Computed values

ScSbSe3 [#62], carriers: electrons by DFT-HSE06 -> smallest principal electron effective mass (HSE06) 0.21 m₀, largest principal electron effective mass (HSE06) 2.25 m₀, assured HSE06 electron DOS effective mass 0.73 m₀, n-type Fermi surface complexity factor Nv*K* from HSE06 2, assured electron complexity factor (HSE06) 2, smallest HSE06-calculated vertical energy difference between the electron band and the next band near the CB edge 0.18 eV
Ca2Hf2N3 [#166], spin-orbit: if heavy by the Boltzmann equation for a metal (on r²SCAN's electron-phonon coupling, with PBEsol's spin-orbit correction) -> ρph(300 K) from r2SCAN with any SOC correction 18.17 micro-ohm cm, phonon-limited electrical resistivity at 300 K in the lowest-resistivity direction 12.42 micro-ohm cm, resistivity anisotropy ρ_max/ρ_min 19.85, electron λ_mfp (300 K, r2SCAN, any SOC correction applied) 12.9 nm, τ_Drude (300 K, r2SCAN, SOC-corrected where applicable) 14.1 fs, line resistivity at 8 nm linewidth and 300 K (square cross-section, r2SCAN with any spin-orbit coupling correction) 24.0 micro-ohm cm
CsGe8H [P2/m] by HSE06 with independent particles, at long wavelengths -> Δn(ω→0) (IPA on HSE06 bands) 0.270, long-wavelength refractive index (HSE06-IPA) 3.41
Ge2Te3 [R-3m], (11-26) surface by r²SCAN+rVV10 -> work function φ 4.9 eV
HgAl2GeAs4 [I-4], temperature: 300, grain: 50 by Boltzmann equation in PET-MAD, on a structure that the potential relaxed and DFT didn't -> ratio of coherences' conductivity κC to total lattice thermal conductivity at 300 K (Boltzmann equation, machine-learned force field) 0.87 %, τ_4ph⁻¹/τ_tot⁻¹ for heat-carrying phonons at T = 300 K (machine-learned potential, Boltzmann equation) 15.1 %, phonon mean free path at 50% cumulative lattice thermal conductivity at 300 K (BTE, machine-learning potential) 154.6 nm, κL along a at 300 K (MLIP, BTE) 8.03 W/m·K, BTE-calculated LTC along the b axis at 300 K using a machine-learning force field (MLFF) 8.03 W/m·K, lattice contribution to the c-axis thermal conductivity at 300 K from Boltzmann transport theory with a machine learning potential (MLP) 6.57 W/m·K
BeB7As7Te [#25] by DFT-HSE06 -> average volume per atom 14 Å^3/atom
Ba3SrO4 [#160] by DFT-HSE06 -> heat of formation -2.6 eV/atom
Zn3SnSb4 [I-42m], spin-orbit: if heavy by Eliashberg theory (on r²SCAN's linear response, with PBEsol's spin-orbit correction) -> coherence length ξ of the defect-free superconductor from r2SCAN, with any correction for spin-orbit interaction 1941 nm, λep⟨(ħω)²⟩ in r²SCAN, including any correction for spin–orbit coupling 79 meV²
α-copper molybdate by r²SCAN+U -> shear modulus of elasticity 26 GPa, elastic modulus 70 GPa
Y14N9S5 [#166] by DFT-r2SCAN -> shear modulus of elasticity 95 GPa, elastic modulus 230 GPa
K2Hg2Cd4TeSe6 [P42nm] by DFT-HSE06 -> heat of formation -0.8 eV/atom
Co2AlRh3S8 [#166] by r²SCAN+rVV10 -> compression modulus 109 GPa
(201)-oriented NaLiTe surface [#129] by r²SCAN+rVV10 -> surface energy γ 0.3 J m⁻²
Nb2MoC2Cl2 [R-3m] by r²SCAN+rVV10 -> ρ 5.88 g/cc, formation energy ΔEcp relative to the most competing phases 207 meV per atom, atomization energy per atom 6.09 eV/atom, density of states at the Fermi energy 0.58 per eV per atom
Hf4Ru3CuSb4 [P-43m] by DFT-r2SCAN -> net magnetization 0.0 Bohr magnetons per atom
MgGa2Te4 [#82] by DFT-HSE06 -> calculated electronic band gap 2.2 eV
stannite Ag2CdGeSe4 [#121] by DFT-HSE06 -> calculated smallest valence-to-conduction band separation at the same k-point 0.85 eV
La4Sc3AlO12 [#2] by DFT-HSE06 -> calculated electronic band gap 5.9 eV
In2Al2SnTe4 [#81] by r²SCAN+rVV10 -> ρ 5.03 g/cc, atomization energy per atom 3.30 eV/atom
Ti11Fe25Ge12 [P4/mmm] by DFT-r2SCAN -> ρ 8.23 g/cc, formation energy ΔEcp relative to the most competing phases 118 meV per atom, atomization energy per atom 4.72 eV/atom, density of states at the Fermi energy 0.14 per eV per atom
ScAl7As [#129], spin polarisation off by DFT-r2SCAN -> calculated electronic band gap 0.0 eV
BaHf(BO3)2 [#148] by r²SCAN0 -> heat of formation -3.3 eV/atom
AgBTe2 [#122] by HSE06+D3 -> static εr 10
Al2VO5 [#15] by DFT-r2SCAN -> ρ 4.19 g/cc, formation energy ΔEcp relative to the most competing phases 42 meV per atom, atomization energy per atom 6.26 eV/atom
CrB [Cmcm] by DFT-r2SCAN -> net magnetization 0.0 Bohr magnetons per atom
MgGa6Al5Nb3O24 [Cm] by DFT-r2SCAN -> ρ 4.80 g/cc, formation energy ΔEcp relative to the most competing phases 29 meV per atom
Ni4VO4(PO4)F2 [#4] by r²SCAN+U -> Λ50 (r2SCAN+U phonon BTE, 300 K) 47.2 nm, r2SCAN+U BTE 4ph share of heat-carrying phonon scattering at T = 300 K 5.8 %
BaAg3AuCd [#187] by DFT-r2SCAN -> heat of formation -0.3 eV/atom
Dy2AlVO6 [#14] by r²SCAN+U (remark: 4f moments left out; the magnetic order is undecided) -> net magnetization 0.0 Bohr magnetons per atom
Ca2Ta2O6F [Fd-3m], (210) surface by r²SCAN+rVV10 (remark: perhaps lowered by a distortion) -> surface energy γ 1.2 J m⁻²
MnCoNi6 [#225] by DFT-r2SCAN -> site magnetic moment (max.) 3.51 Bohr magnetons, saturation magnetisation μ_0M_s 1.31 T, magnitude of the spin polarization at the Fermi level 64 %, energy of the lowest non-ferromagnetic order relative to the ferromagnetic state 24 meV per magnetic atom
K3MgP [#129] by DFT-r2SCAN -> shear modulus of elasticity 6 GPa, elastic modulus 15 GPa